With r2SCAN meta-GGA, we obtain for Sc4 Sn1 [Imma, No. 74] a states at Fermi level with spin-orbit coupling of 0.77 per eV per atom.
With HSE06 hybrid DFT, we obtain for Ca1 Mn2 O6 Sr1 [Pmc21, No. 26] a sizes of the largest moments within atomic spheres (Mn) of 2.54 μB.
Calculations on Am1 O6 Ti2 [C2/m, No. 12] with r2SCAN shifted to the HSE06 gap yield a refractive index at long wavelengths of 2.26, an electronic permittivity of 5.09, a refractive index at 589 nm of 2.34, a birefringence at long wavelengths of 0.034, a birefringence at 589 nm of 0.040 and a Abbe number of 19.
Calculations on La2 Sc1 Sn1 [P4/mmm, No. 123] with r2SCAN meta-GGA yield a reflectance (450 nm) of 46 %, a reflectance (550 nm) of 55 %, a reflectance (633 nm) of 57 % and a reflectance (650 nm) of 57 %.
With r2SCAN meta-GGA, we obtain for Ba4 Mg1 [Cmme, No. 67] a field gradient Vzz (Mg) of 0.40 ×10²¹ V/m², a field gradient's asymmetry (Mg) of 0.08, a quadrupole coupling size (Mg) of 1.93 MHz and a highest NQR line (Mg) of 0.579 MHz.
Calculations on NiPdO3 [R-3] with r2SCAN+U yield a mean spins with what they induce (Ni) of 2 μB.
Calculations on Nb2 Pd1 Si2 [C2/m, No. 12] with r2SCAN meta-GGA yield a plasma frequency of 2.19 eV, a rms Fermi velocity of 3.76 ×10⁵ m/s, a resistivity times mean free path of 40.9 ×10⁻¹⁶ Ω m², a lowest plasma frequency of 1.85 eV, a highest plasma frequency of 2.52 eV and a resistivity times mean free path along best axis of 31.5 ×10⁻¹⁶ Ω m².
Calculations on Ag1 Cl6 K2 Rh1 [P-3m1, No. 164] with r2SCAN+rVV10 shifted to the HSE06 gap yield a refractive index at long wavelengths of 1.84, an electronic permittivity of 3.39, a refractive index at 589 nm of 1.90, a birefringence at long wavelengths of 0.030, a birefringence at 589 nm of 0.032 and a Abbe number of 19.